| Crystal | Symmetry | Theory | Result |
|---|---|---|---|
| tetragonal Cs3In2Br7 | I4/mmm | r²SCAN+rVV10 | unscreened plasma energy of free electrons 2.34 eV; least unscreened plasma energy over polarisations 0.05 eV; lowest plasmon 1.52 eV; interband onset 3.41 eV; width of clear window above plasmon 1.90 eV; sunlight absorbed by an opaque piece 70 % |
| Fr3AmSb2O6 | P-3m1 | r2SCAN | effective density of valence states at 300 K 8.5e+20 per cm³; distance to the next valence band of its spin 0.00 eV; distance to the valence top of the other spin 1.49 eV |
| tetragonal Li2TlI2Br | P-4m2 | r²SCAN+rVV10 | mean electron effective mass 0.51 electron masses |
| hexagonal Sr6RhGa2 | P-62m | r2SCAN | states at the Fermi level per eV per atom of its element (Sr 4d) 0.31; states at the Fermi level per eV per atom of its element (Rh 4d) 0.062; states at the Fermi level per eV per atom of its element (Ga 4s) 0.023; states at the Fermi level per eV per atom of its element (Ga 4p) 0.79 |
| triclinic RbTlCuBr4 | P-1 | r²SCAN+rVV10 | electron density of states mass 5.0 m_e; effective density of conduction states at 300 K 2.8e+20 per cm³; distance to the next conduction band of its spin 0.01 eV; hole mass 3.5 m_e; hole density of states mass 4.3 m_e; effective density of valence states at 300 K 2.2e+20 per cm³ |
| tetragonal BaCa2LaCo | P4/mmm | r2SCAN | field gradient Vzz (Co) 4.88 ×10²¹ V/m²; field gradient's asymmetry (Co) 0.00; quadrupole coupling size (Co) 49.6 MHz; highest NQR line (Co) 10.6 MHz |
| orthorhombic Ba2Rh3Sn5 | Ibam | r2SCAN | states at the Fermi level 0.56 per eV per atom |
| triclinic C8H15N3O2S | P-1 | r²SCAN+rVV10 shifted to the HSE06 gap | refractive index at long wavelengths 1.75; electronic permittivity 3.05; refractive index at 589 nm 1.79; birefringence at long wavelengths 0.295; birefringence at 589 nm 0.342; Abbe number 23 |
| orthorhombic rubidium perchlorate | Pnma | r2SCAN | hole mass (along b) 15 m_e; hole mass (along c) 20 m_e; hole mass (along a) 41 m_e |
| trigonal SrMn2O6 | P-31m | r²SCAN+U | site moments (Mn) 2.31 μB; site moments (O) -0.20 μB |
| KTl4F5 | I4/m | r2SCAN | electrons per atom (filled shells, K 3p) 6.0; band centre from the valence band top (filled shells, K 3p) -10.83 eV; electrons per atom (filled shells, Tl 6s) 1.7; band centre from the valence band top (filled shells, Tl 6s) -2.63 eV; electrons per atom (filled shells, Tl 6p) 0.6; band centre from the valence band top (filled shells, Tl 6p) -2.69 eV |
| rhombohedral Li8CeSe6 | R-3 | r2SCAN | mean Bader basin volume (Li) 3.8 Å³; mean Bader basin volume (Ce) 19.2 Å³; mean Bader basin volume (Se) 41.9 Å³ |